DFT results

1. a-HfO2 with an OH site density of 6.7 sites/nm², reaction MoCp2H2 → MoH(C5H5)2* + H* (MoCp2H2 = bis(cyclopentadienyl)dihydridomolybdenum), lateral cell area 1.19 nm², under 10 Pa of gas: transition-state theory on optB88-vdW//r2SCAN+rVV10 (remark: r2SCAN+rVV10 missed its lab check on sticking probabilities; from a constrained structure, not a true saddle; one patch of a glass that a learned potential made; with estimated vibrations) decadic logarithm of the rate coefficient in s⁻¹ for reaction out of the adsorbed state at 250 °C -12.3